Simulation summary

H_i defect in amorphous Ga-Zn oxide, cation ratio Ga:Zn = 1:5, 150-atom sample no. 7; HSE06 + transition-state theory with r²SCAN prefactors (remark: a learned potential made the glass; the activation energy is too high, to judge by measurements); log10 D_eff [cm²/s] (T = 200 °C, E_F = CBM, trapping at q = -1): -15.1
H_i defect in amorphous Ga-Zn oxide, cation ratio Ga:Zn = 1:1, 162-atom sample no. 1; DD-PBE0 + transition-state theory with r²SCAN prefactors (remark: a learned potential made the glass; the activation energy is too high, to judge by measurements); log10 of the defect diffusion coefficient in cm²/s for charge state +1 at 100 °C: -18.8
interstitial H in amorphous In-Ga-Zn oxide (In:Ga:Zn = 1:1:4), 156-atom sample no. 1; DD-PBE0 + transition-state theory with r²SCAN prefactors (remark: a learned potential made the glass; the activation energy is too high, to judge by measurements); log10 of the defect diffusion coefficient in cm²/s for charge state +1 at 100 °C: -15.6; log10 of the defect diffusion coefficient in cm²/s for charge state +1 at 200 °C: -12.6
H_i in low-density a-InGaZnO4 (ρ = 4.75 g/cm³), mean over samples; r²SCAN + transition-state theory (remark: a learned potential made the glass; the activation energy is too high, to judge by measurements); log10 D_eff [cm²/s] (T = 100 °C, E_F = CBM, trapping at q = -1): -19.6; log10 D_eff [cm²/s] (T = 200 °C, E_F = CBM, trapping at q = -1): -15.8; log10 D_eff [cm²/s] (T = 300 °C, E_F = CBM, trapping at q = -1): -13.4; log10 D_eff [cm²/s] (T = 400 °C, E_F = CBM, trapping at q = -1): -11.6